monoclinic PbTaSi₂C₂Ge₂ in P2 | DFT-PBE (remark: doubtful: the cell and its end members may not have kept one structure) | formation energy referenced to the Cmm2 phases of PbSi₃C₂Ge₂ and PbTa₃C₂Ge₂ 26.06 meV/atom